Simulation summary

formula & symmetry & case & theory & calculated band gap [eV] \\
\hline
Mn$_{2}$SrBa$_{2}$O$_{8}$ & R-3m, No. 166 & +1.5% biaxial strain parallel to (0001) & DFT-r2SCAN & 1.71 \\
Pt$_{3}$Mo & Pmmn, No. 59 & -1.6% biaxial strain parallel to (100) & DFT-PBEsol & 0.00 \\